According to DFT (r2SCAN), hexagonal Li2 Ni1 Si1 [P6_3/mmc] has a bulk modulus of 57 GPa.